Computed values

gaseous RhCp(OH2), name: aqua(cyclopentadienyl)rhodium; r2SCAN-D4//ωB97X-D3(BJ) (remark: not checked against measurements); vertical ionization energy 6.13 eV; adiabatic ionization energy 5.81 eV; vertical electron affinity 0.26 eV; adiabatic electron affinity (the anion is in loosely held pieces) 0.53 eV; anion vertical detachment energy (the anion is in loosely held pieces) 1.16 eV
gaseous GaHEt, name: ethylhydridogallium; B2GP-PLYP-D3(BJ)//ωB97X-D3(BJ) (remark: not checked against measurements); vertical ionization energy 7.26 eV; adiabatic ionization energy 6.28 eV; vertical electron affinity 0.58 eV; adiabatic electron affinity 1.00 eV; anion vertical detachment energy 1.31 eV
gaseous GeH3(OMe), name: methoxygermane; ωB97M-V//ωB97X-D3(BJ) (remark: not checked against measurements); vertical ionization energy 10.13 eV; adiabatic ionization energy 9.52 eV
gaseous Ru(C2H4)(CO)4, name: tetracarbonyl(ethylene)ruthenium; r2SCAN-D4//ωB97X-D3(BJ) (remark: not checked against measurements); vertical ionization energy 8.44 eV; adiabatic ionization energy 7.65 eV; adiabatic electron affinity 0.85 eV; anion vertical detachment energy 1.92 eV
gaseous cyclohexanone; r2SCAN-D4//ωB97X-D3(BJ) (remark: this method's mean absolute error is over its lab check's limit); vertical ionization energy 8.81 eV
gaseous IrF, name: iridium monofluoride; CCSD(T)//ωB97X-D3(BJ) (remark: not checked against measurements; includes a large, rough spin-orbit shift); vertical ionization energy 9.40 eV; adiabatic ionization energy 9.38 eV; vertical electron affinity 1.75 eV; adiabatic electron affinity 1.91 eV; anion vertical detachment energy 2.14 eV
gaseous TeBr(NH2), name: amidobromotellurium; ωB97M-V//ωB97X-D3(BJ) (remark: not checked against measurements); vertical ionization energy 8.50 eV; adiabatic ionization energy 8.26 eV; vertical electron affinity 0.34 eV; adiabatic electron affinity 1.58 eV; anion vertical detachment energy 2.72 eV
gaseous Ru(chd), name: (1,3-cyclohexadiene)ruthenium; B2GP-PLYP-D3(BJ)//ωB97X-D3(BJ) (remark: not checked against measurements); vertical ionization energy 6.33 eV; adiabatic ionization energy 6.21 eV; vertical electron affinity 0.34 eV; adiabatic electron affinity 0.38 eV; anion vertical detachment energy 0.35 eV
gaseous HfMeF, name: fluoro(methyl)hafnium; CCSD(T)//ωB97X-D3(BJ) (remark: not checked against measurements; the spin-orbit correction may lower a closed shell slightly too much); vertical ionization energy 7.31 eV; adiabatic ionization energy 7.13 eV; vertical electron affinity 0.43 eV; adiabatic electron affinity 0.53 eV
gaseous TiCl3(OtBu), name: (tert-butoxo)trichlorotitanium; ωB97M-V//ωB97X-D3(BJ) (remark: not checked against measurements); vertical ionization energy 10.93 eV; vertical electron affinity 1.61 eV; adiabatic electron affinity 2.38 eV; anion vertical detachment energy 2.97 eV
gaseous In(NMe2)2, name: bis(dimethylamido)indium; r2SCAN-D4//ωB97X-D3(BJ) (remark: not checked against measurements); vertical ionization energy 6.75 eV; vertical electron affinity 1.40 eV; adiabatic electron affinity 1.89 eV; anion vertical detachment energy 1.91 eV
gaseous AuCl, name: gold monochloride; B2GP-PLYP-D3(BJ)//ωB97X-D3(BJ) (remark: not checked against measurements; includes a large, rough spin-orbit shift); vertical ionization energy 10.39 eV; adiabatic ionization energy 10.39 eV